HSE06-D3(BJ)//r2SCAN+rVV10 with a ωB97M-V cluster correction predicts that the etch step (*O)3SiF + HF(g) + NH3(g) → (*O)2SiF2 + *OH + NH3(g) (HF breaking the Si-O back bond, with NH3 as the proton's relay) on amorphous SiO2 with 1.4 free OH per nm² (at the Si that starts bonded to F at 1.58, O at 1.62, O at 1.64 and O at 1.66 Å, whose 1.66 Å bond breaks, 1.45 nm² cell) (remark: r2SCAN+rVV10 missed its lab check on barriers; a barrierless path may exist; a higher saddle may lie on the way; one patch of a glass that a learned potential made; one site of one small amorphous model; other bonds change too; the saddle covers only a later part of the step; the surface is metastable, as it has a lower form) has a max(E$_{later}$ − E$_{earlier}$) over all pairs of states on the reaction pathway, desorption included of 0.53 eV. r2SCAN+rVV10 on rescaled rev-vdW-DF2 geometries gives penetration of atomic phosphorus into the silicon-terminated (011) surface of IrSi (b < a < c convention, P at 1.3 atoms/nm², from its ground-state adsorption site into its ground-state site within 2.15 Å) (remark: not checked against measurements; a lower route may have been missed; the saddle leads to a state with a displaced host atom) an overall energy barrier without zero-point correction of 2.49 eV. r2SCAN+rVV10 predicts that the ligand transfer F* + CCl4 → Cl* + CFCl3, which hands Cl to a top In atom (originally bonded to 6 F) on (01$\bar{1}$2) InF$_3$ (A = 1.17 nm² per surface cell) (remark: this method missed its lab check on barriers; includes a rearrangement after desorption; the saddle may be that of another motion) has a largest cumulative energy rise from any state to a later one on the reaction and desorption pathway of 1.05 eV. rev-vdW-DF2 gives diffusion of subsurface B toward the Rh(100) surface (B areal density 1.7 nm⁻², from the energetically preferred site 2.15–4.3 Å below the surface to that in the top 2.15 Å) (remark: not checked against measurements) an overall energy barrier without zero-point correction of 1.93 eV, a ΔE$_{ZPE}$ (transition state minus initial state) of -0.04 eV and a pre-exponential factor at 300 °C of 1.1e+13 s⁻¹. BEEF-vdW on rescaled rev-vdW-DF2 geometries predicts that diffusion of subsurface O toward the Ir(100) surface (areal density 1.7 O atoms/nm², from the strongest binding site no more than 2.15 Å below the surface to the strongest one on it) (remark: the same calculation in rev-vdW-DF2 missed its lab check; the real surface reconstructs, unlike this one) has an overall energy barrier without zero-point correction of 0.07 eV. BEEF-vdW on rescaled rev-vdW-DF2 geometries gives inward diffusion of C at the N-terminated ε-TaN(10-11) surface (1.2 C atoms/nm², from its most stable site on the surface to that up to 2.15 Å deep) (remark: not checked against measurements) an overall energy barrier without zero-point correction of 1.75 eV. r2SCAN+rVV10 gives the ligand transfer F* + AlCl(CH3)2 → Cl* + AlF(CH3)2, which hands Cl to a top Zr atom (originally bonded to 6 F) on ZrF$_4$ in amorphous form (A = 1.39 nm² per surface cell) (remark: this method missed its lab check on barriers; a higher saddle may lie on the way; a lower path may exist; a more strongly bound state lies off this path; one site of one small amorphous model) a largest cumulative energy rise from any state to a later one on the reaction and desorption pathway of 1.68 eV. RPBE on rescaled rev-vdW-DF2 geometries gives inward hopping of S at the Cu (100) facet (1.7 S atoms/nm², from the most stable surface site to the most stable site 2.15–4.3 Å below the surface) (remark: not checked against measurements; the saddle leads to a state with a displaced host atom) an overall energy barrier without zero-point correction of 4.00 eV.